First-principles data

In3BN2P2 (P-4m2)
functional: LDA
ΔH_f: -0.06 eV atom⁻¹

Ti2S (P6_3/mmc)
functional: PET-OMAD-S (machine-learned potential)
ΔH_f: -1.09 eV atom⁻¹

L10 NiPt
functional: RPA@PBEsol
remark: doubtful: it includes the strain energy of another functional's geometry
ΔH_f: -0.13 eV atom⁻¹
observed: Pt0.5Ni0.5 (alloy, Fm-3m): formation enthalpy = -0.09601 eV/atom (298 K, solid solution, from solid Pt and Ni)

LiCuSc2Te4 (I-42m)
functional: GGA-PBEsol
ΔH_f: -0.75 eV atom⁻¹

RhNiCu2 (Pmm2)
functional: GGA-PBEsol
ΔH_f: 0.07 eV atom⁻¹

LiIrSe2 (P-3m1)
functional: GGA-PBEsol
ΔH_f: -0.65 eV atom⁻¹

BaRu2S4O2 (C2)
functional: HSE
remark: doubtful: it includes the strain energy of another functional's geometry
ΔH_f: -0.83 eV atom⁻¹

MoRh3Zn2 (P4/mmm)
functional: LDA
remark: doubtful: it includes the strain energy of another functional's geometry
ΔH_f: -0.33 eV atom⁻¹

Na4H4TeS3 (Cm)
functional: LDA
remark: doubtful: it includes the strain energy of another functional's geometry
ΔH_f: -0.54 eV atom⁻¹

Rb2NaRhI2Br4 (C2/m)
functional: LDA
ΔH_f: -1.40 eV atom⁻¹

Ta3VWCr (Imm2)
functional: SevenNet-0 (machine-learned potential)
ΔH_f: -0.06 eV atom⁻¹

Sr5Ga (P4/mmm)
functional: MACE-MPA-0 (machine-learned potential)
ΔH_f: -0.12 eV atom⁻¹